First-principles data

Al vacancy diffusion along the Σ3(112)[1-10] symmetric tilt grain boundary in CsCl-type NiAl / DFT (PBEsol) (remark: not checked against measurements) / segregation energy referenced to the identical defect in bulk NiAl (negative values favor segregation): -0.37 eV
MoO2(acac)2 adsorbed on Mo(110) precovered with 24.0 B per nm², 1.75 nm² cell, acac: acetylacetonate / optB88-vdW//rev-vdW-DF2 (remark: the same calculation in rev-vdW-DF2 missed its lab check on clean surfaces; a ligand has nearly left the adsorbed molecule; an adsorbed state may be short-lived; the search may have missed a lower arrangement of the layer; it binds differently on the clean surface) / shift in adsorption energy vs. the clean surface (positive if weaker): 2.80 eV
clean α-Al2O3(0001) surface, ordered monolayer of C6H6O (R-OH → RO* + H*, R = phenyl, H* on a surface anion), coverage 2.56 molecules nm⁻², 1 per surface cell / BEEF-vdW on rev-vdW-DF2 geometries (remark: not checked against measurements) / average reaction energy per adsorbate (uncoated surface and gas as reference, negative = favourable): -1.85 eV
gaseous MoF4(NH2), name: amidotetrafluoromolybdenum / binary-encounter-Bethe (BEB) theory on Hartree-Fock orbitals with an ωB97M-V threshold (remark: not checked against measurements; Hartree-Fock's electronic state may differ from DFT's) / Maxwellian electron-impact ionization rate coefficient at Te = 2 eV: 6.3e-17 m³/s / Maxwellian electron-impact ionization rate coefficient at Te = 3 eV: 6.1e-16 m³/s / Maxwellian electron-impact ionization rate coefficient at Te = 5 eV: 5.3e-15 m³/s / Maxwellian electron-impact ionization rate coefficient at Te = 10 eV: 3.9e-14 m³/s
gaseous Mo(allyl)3, name: tris(allyl)molybdenum / B2GP-PLYP-D3(BJ)//ωB97X-D3(BJ) (remark: not checked against measurements) / vertical ionization potential: 7.04 eV / electron affinity (vertical): 1.19 eV / adiabatic electron affinity EA_ad: 1.53 eV / anion VDE: 1.99 eV
Zn-Ti co-doped h-BN-like AlN (16.7% Zn, 16.7% Ti of cation sites), constrained to be planar, 0 GPa, Al32Zn8Ti8N48 quasirandom supercell, single configuration / r²SCAN+rVV10 / volume per cation site: 20.50 Å^3 / unit-cell c/a ratio: 1.269
one He atom on free-standing monolayer h-BN with a six-atom hole (one ring) whose 6 rim atoms each carry one H, at the penetration transition state / r²SCAN+rVV10 / out-of-plane distance from the sheet's midplane: 0.06 Å / in-plane offset d∥ relative to the defect center: 0.12 Å / AIM atomic charge q(He): -0.03 e / d_min(guest He–sheet H): 1.91 Å / mean outward in-plane relaxation of the nearest atoms around the opening, away from the guest: 0.05 Å / maximal single-atom displacement in the host sheet: 0.98 Å
gas-phase reaction WCl(OiPr)5 → W(OiPr)5 + Cl / a collision-limit estimate on r²SCAN-D4//PBE0-D3(BJ) (remark: not checked against measurements) / upper-bound log10 k(p→∞) at 200 °C, with k in s⁻¹: -23.3 / upper-bound log10 k(p→∞) at 300 °C, with k in s⁻¹: -16.1 / upper-bound log10 k(p→∞) at 400 °C, with k in s⁻¹: -11.1